{"compound": "Sr(SCN)2", "space_group": "C2/m", "method": "r²SCAN", "high-frequency dielectric constant": 3.29}
{"compound": "ordered K0.5Na0.5AlTe2", "space_group": "I422, tetragonal", "method": "r²SCAN", "high-frequency dielectric constant": 6.11}